According to r2SCAN meta-GGA, AuGeSiP3 (Cm) has a density of 5.450 g/cm³, a mean distance to the nearest neighbour of 2.280 Å, a lattice constant a of 12.63 Å, a lattice constant b of 3.795 Å, a lattice constant c of 5.508 Å and a β of the conventional cell of 115.7 °. At the GGA-PBEsol level, RbGaSbH (P3m1) shows a formation energy of -0.33 eV/atom. According to r2SCAN meta-GGA, Zn$_2$MgSe$_3$ (P3m1, trigonal) has a formation energy of -1.04 eV/atom. At the SOGGA11 level, AlGa$_2$ZnIr$_2$Ti$_3$ (Amm2, orthorhombic) shows a density of states within about 0.2 eV of the Fermi level of 0.802 states/eV per atom. According to GGA-PBEsol, GaZnY$_2$ (P4/mmm, tetragonal) has a resistivity times mean free path, ρλ (mean over directions) of 19.11 10⁻¹⁶ Ω m², a resistivity times mean free path, ρλ (in the basal plane) of 16.94 10⁻¹⁶ Ω m², a resistivity times mean free path, ρλ (along c) of 25.69 10⁻¹⁶ Ω m², a Poisson's ratio (Hill average) of 0.259, a longitudinal speed of sound in a polycrystal of 4.576 km/s and a transverse speed of sound in a polycrystal of 2.611 km/s. At the PET-OMat-S (machine-learned potential) level, PbTl$_2$HgBr$_4$ (C2/m, monoclinic) shows a volume of 37.2 Å³/atom. At the optB86b-vdW level, KTl2TaO4 (Cm) (-1.5% biaxial strain in the (001) plane, other dimensions held) shows a calculated band gap of 2.93 eV. At the GGA-PBEsol level, FeAlSc$_6$O$_2$ (Fm$\bar{3}$m, cubic) shows a volume of 16.1 Å³/atom.